Nb in Im-3m, V on Nb's site at the 1/2⟨111⟩ screw dislocation, Burgers vector 1/2⟨111⟩, line along ⟨111⟩, one defect per 8.5 Å of line by GGA-PBEsol → dNN(V) at the dislocation core 2.67 Å, Löwdin charge on V at the dislocation core 0.35 e, distance r from the core center, most stable site 3.1 Å, excess Voronoi volume of its most stable site in the clean dislocation core 0.8 %